* WTiO4 (tungsten titanium oxide) [No. 44], (100)-oriented surface, film thickness 6.0 Å: DFT-PBEsol mean distance to the nearest neighbour 1.827 Å, distance between the film's outermost nuclei 5.273 Å, shortest distance between two atoms 1.763 Å
* YScN2 [P4/mmm], (110) surface, 9.4 Å film: DFT-PBEsol mean distance to the nearest neighbour 2.232 Å, distance between the film's outermost nuclei 7.131 Å, shortest distance between two atoms 2.119 Å
* ordered W0.4Mo0.6 (010) [No. 69], film thickness 6.7 Å: DFT-PBEsol mean distance to the nearest neighbour 2.655 Å, distance between the film's outermost nuclei 4.306 Å, shortest distance between two atoms 2.644 Å
* FeB (iron monoboride), thin (001)-oriented layer, t ≈ 7 Å, outermost B atoms replaced with Al: DFT-PBEsol mean distance to the nearest neighbour 2.023 Å, height between the outermost atoms 7.397 Å, distance from a replaced site to the nearest atom of the rest of the film 2.318 Å
* GeSc2Te4 (100) [No. 119], film thickness 8.9 Å: DFT-PBE mean distance to the nearest neighbour 2.827 Å, distance between the film's outermost nuclei 6.920 Å, shortest distance between two atoms 2.761 Å
* Fe-Pt-Ni compound Fe2PtNi9 [No. 164], (0001)-oriented surface, film thickness 12.4 Å: DFT-PBE mean distance to the nearest neighbour 2.499 Å, distance between the film's outermost nuclei 10.32 Å, shortest distance between two atoms 2.472 Å
* B2NP (11-20) [No. 160], film thickness 7.3 Å: DFT-PBE mean distance to the nearest neighbour 1.636 Å, distance between the film's outermost nuclei 6.632 Å, shortest distance between two atoms 1.480 Å
* vacancy-ordered double perovskite Rb2TiCl6 [Fm-3m], (111) surface, 11.8 Å film: DFT-PBE mean distance to the nearest neighbour 2.613 Å, distance between the film's outermost nuclei 8.684 Å, shortest distance between two atoms 2.342 Å
* epsilon-iron monosilicide (001) [No. 198], film thickness 11.0 Å: DFT-PBEsol (remark: doubtful) mean distance to the nearest neighbour 2.281 Å, distance between the film's outermost nuclei 9.578 Å, shortest distance between two atoms 2.263 Å
* Cs2ClBr [R-3m], (10-10) surface, 5.9 Å film: DFT-PBE mean distance to the nearest neighbour 3.448 Å, distance between the film's outermost nuclei 3.979 Å, shortest distance between two atoms 3.381 Å
* zinc-blende AlAs [F-43m], (110) surface, 14.1 Å film: DFT-PBEsol mean distance to the nearest neighbour 2.445 Å, distance between the film's outermost nuclei 12.51 Å, shortest distance between two atoms 2.425 Å
* chalcopyrite BeSiN2 [I-42d], (110) surface, 10.1 Å film: DFT-PBE mean distance to the nearest neighbour 1.721 Å, distance between the film's outermost nuclei 8.772 Å, shortest distance between two atoms 1.616 Å